Calculated properties

compound	system	functional	remark	ΔE vs. Pca2_1 [meV per formula unit]
antipolar o-Hf0.25Zr0.75O2 (Pbca) with uncompensated V_O on 3.12% of O sites	stress-free, one quasi-random Zr24Hf8O62 cell	r²SCAN	not checked against measurements	-14.0